Computed values

Within RPBE//rev-vdW-DF2, the elementary step CH3OH* ⟶ CH2OH* + H* on a Ru(10-15) surface precovered with 2,3-dimethylbutadiene at 1.2 nm⁻² (1.69 nm² cell, dmbd: 2,3-dimethylbutadiene) is found to have an activation barrier from the adsorbed reactant of 0.61 eV and a reverse activation barrier from the separately adsorbed products of 0.97 eV.